| compound | space group | functional | result |
|---|---|---|---|
| La<sub>5</sub>RhSi<sub>2</sub> | Pnma | r2SCAN | nearest neighbours (La–Rh) 2.73 Å; nearest neighbours (La–Si) 3.15 Å |
| Ba3Sr3As4P2 | P-62m | r²SCAN+rVV10 | calculated band gap 0.3 eV |
| CrV<sub>2</sub>O<sub>6</sub> | P-1 | r²SCAN+U | net magnetic moment 0.0 μB/atom |
| Hf<sub>2</sub>NiN | Cmcm | r2SCAN | reflectance (450 nm) 53 %; reflectance (550 nm) 49 %; reflectance (633 nm) 54 %; reflectance (650 nm) 55 % |
| VPd<sub>9</sub>Zn<sub>2</sub> | P4/mmm | r2SCAN | mean Bader basin volume (V) 9.8 Å³; mean Bader basin volume (Pd) 15.7 Å³; mean Bader basin volume (Zn) 11.3 Å³ |
| KMnNpTe<sub>3</sub> | P2<sub>1</sub>/m | r²SCAN+rVV10 | mean Bader basin volume (K) 22.5 Å³; mean Bader basin volume (Mn) 15.9 Å³; mean Bader basin volume (Np) 23.6 Å³; mean Bader basin volume (Te) 47.9 Å³ |
| CuBi | Pmma | r²SCAN+rVV10 | absorption of a small sphere in water (400 to 700 nm) 12 μm²/μm³; absorption of a small sphere in water (700 to 1350 nm) 3.8 μm²/μm³ |
| La<sub>6</sub>GeSe<sub>2</sub>S<sub>3</sub> | C2/m | r²SCAN+rVV10 | unscreened plasma energy of free electrons 3.08 eV; least unscreened plasma energy over polarisations 2.59 eV; lowest plasmon 11.73 eV; sunlight absorbed by an opaque piece 55 %; daylight through a 10 nm film 61 %; width of hyperbolic range 0.00 eV |
| KAuF4 | I4/mcm | GW (G0W0@r²SCAN) | calculated least direct gap 6.95 eV; quasiparticle weight at valence top 0.80; quasiparticle weight at conduction bottom 0.82; calculated band gap with spin-orbit coupling 6.82 eV; calculated least direct gap with spin-orbit coupling 6.83 eV |
| Sr5Ga3 | I4/mcm | r2SCAN | log moment slope with log volume 0.19; hydrostatic bulk modulus 25.5 GPa |
| CuInVO<sub>5</sub> | P2<sub>1</sub>/c | r2SCAN | energy above hull 9 meV/atom; cohesive energy 5.04 eV/atom; density 5.18 g/cm³ |
| Cs<sub>3</sub>IO<sub>5</sub> | Cmcm | r2SCAN | elastic constant (C44) 11.7 GPa; elastic constant (C55) 18.8 GPa; elastic constant (C66) 15.7 GPa |
| Zr<sub>9</sub>S<sub>2</sub> | I4<sub>1</sub>/amd | r2SCAN | states at the Fermi level 0.93 per eV per atom |
| Sr8Pd2In | C2/m | r2SCAN | quadrupole coupling size (In) 18.3 MHz; highest NQR line (In) 3.04 MHz |
| Zr<sub>3</sub>RhZn<sub>2</sub> | P4/mmm | r2SCAN | interband ε2 (0.5 eV) 65; interband ε2 (0.75 eV) 47; interband ε2 (1 eV) 31; interband ε2 (1.25 eV) 33; interband ε2 (1.5 eV) 35; interband ε2 (2 eV) 23 |
| Ni<sub>4</sub>Pd<sub>4</sub>Pt | I4/mmm | r2SCAN | volume 13 Å³/atom |